{"formula": "amorphous InGaZnO4 of low density (5.24 g/cm³)", "case": "O atom (bonded to 3 In at 2.12 to 2.15 Å), defect-free, quenched sample 8", "xc": "LAK on r²SCAN geometries", "remark": "such values missed their lab check; a learned potential made the glass; the sign means little, as η is near 1", "¹⁷O quadrupole coupling C_Q (eQV_zz/h) [MHz]": 2.13}